Computed values

## tsumoite (bismuth monotelluride)
r2SCAN+D4 results
mass density: 7.91 g/cm^3
energy relative to competing phases: 3 meV per atom
DOS at the Fermi level: 0.02 per eV per atom
experimental value: density 8.23 g/cm³ (tsumoite)

## La7ThTa7SiO32 [P1]
r2SCANh results
calculated bandgap: 4.8 eV

## Ge3Te2O12 [P21/c]
HSE06 results
calculated bandgap: 4.1 eV

## magnesium zinc oxide Mg2Zn5O7 [Cc], (010) face
r²SCAN results
remark: on (010), next to O and Zn
final-state energy for H2 dissociation onto adjacent sites (r2SCAN): -0.38 eV

## KThPt4 intermetallic [F-43m], (111) face
r²SCAN results
E_surf: 1.0 J m-2

## CsSrRu3RhAs4 [Pmm2]
r²SCAN results
mass density: 6.91 g/cm^3
energy relative to competing phases: 17 meV per atom
cohesive energy Ec: 4.53 eV per atom
DOS at the Fermi level: 0.38 per eV per atom

## LiAgMgGaAlS5 [P2_1]
HSE06 results
calculated bandgap: 3.6 eV

## Mg11Zn4VS16 [I4/mmm], (100) surface
r²SCAN results
E_surf: 0.4 J m-2

## LaPd3S4 [Pm-3n]
r²SCAN results
modulus of rigidity (G): 36 GPa
Young's modulus: 97 GPa

## Lu2SeS2 [Fddd]
HSE06 results
calculated bandgap: 2.1 eV

## spinel cobalt chromite [Fd-3m], (111) face
r²SCAN results
E_surf: 1.9 J m-2

## Sr2Nb2SiO7 [Pca21]
HSE06 results
calculated bandgap: 2.0 eV

## ScTc4Ge2 [Pnnm]
GGA-PBEsol results
average volume per atom: 16 A^3/atom

## Ca2Ir2In intermetallic [C2/c]
r²SCAN results
bulk elastic modulus: 80 GPa

## NiAl2Te4 [R-3m]
r2SCAN+rVV10 results
site magnetic moment (max.): 1.17 μ_B
spontaneous magnetization: 0.00 T
energetic preference for ferromagnetism over the lowest-lying alternative ordering: -81 meV per magnetic atom

## Cs2Cu2HgSeS2 [Cmcm]
r2SCAN+rVV10, with faces that a learned potential relaxed and DFT didn't results
5 nm particle formation energy from slabs optimized with a machine learning potential rather than DFT: -0.617 eV per atom